Simulation summary

We ran r2SCAN+rVV10 on a vacuum-separated HfO2 (001) slab containing 7 cation planes and constructed from the non-centrosymmetric orthorhombic structure (space group Pca2_1) (polar axis c, bare, faces named by its polarization as cut) (remark: not checked against measurements; the film left that phase as it relaxed, and what it became depends on the search) and found that its interlayer spacing between cation layers 1 and 2 (numbered from the positively polarized surface) is 2.636 angstrom, its interlayer spacing between cation layers 2 and 3 (numbered from the positively polarized surface) is 2.626 angstrom, its interlayer spacing between cation layers 3 and 4 (numbered from the positively polarized surface) is 2.623 angstrom, its interlayer spacing between cation layers 4 and 5 (numbered from the positively polarized surface) is 2.632 angstrom, its interlayer spacing between cation layers 5 and 6 (numbered from the positively polarized surface) is 2.626 angstrom and its interlayer spacing between cation layers 6 and 7 (numbered from the positively polarized surface) is 2.731 angstrom.
We ran r2SCAN+rVV10 on a vacuum-separated ZrO2 (111) slab containing 4 cation planes and constructed from the non-centrosymmetric orthorhombic structure (space group Pca2_1) (polar axis c, with 1 × (F⁻ added on the positive face and O replaced by F on the negative face) per 46 Å² cell) (remark: not checked against measurements) and found that its interlayer spacing between cation layers 1 and 2 (numbered from the positively polarized surface) is 2.970 angstrom, its interlayer spacing between cation layers 2 and 3 (numbered from the positively polarized surface) is 2.967 angstrom and its interlayer spacing between cation layers 3 and 4 (numbered from the positively polarized surface) is 2.954 angstrom.
When a vacuum-separated Hf0.5Zr0.5O2 (110) slab containing 6 cation planes and constructed from the tetragonal structure (space group P42/nmc) (indexed on a 3.6 × 3.6 × 5.2 Å cell, Hf and Zr in alternate planes, with 2 H2O taken up on each face per 26 Å² cell) is calculated with r2SCAN+rVV10 (remark: not checked against measurements; it may have no barrier to the lower form; only metastable), the separation of cation layers 1 and 2 (layer 1 outermost, mean of the two faces) is 2.531 angstrom, the separation of cation layers 2 and 3 (layer 1 outermost, mean of the two faces) is 2.524 angstrom and the separation of cation layers 3 and 4 (layer 1 outermost, mean of the two faces) is 2.534 angstrom.